SnNb₃H (P4₂/mmc), element: H
functional: r2SCAN
energy above hull after full H removal: -69 meV atom⁻¹

NiHfH (Cmcm), element: H
functional: r2SCAN
energy above hull after full H removal: -76 meV atom⁻¹

Pd₃MgH (Pm3̄m), element: H
functional: r2SCAN
energy above hull after full H removal: 8 meV atom⁻¹

PdV₂H₂ (I4/mmm), element: H
functional: r2SCAN
energy above hull after full H removal: 37 meV atom⁻¹

AlMn₃H (P4mm), element: H
functional: r2SCAN
energy above hull after full H removal: 24 meV atom⁻¹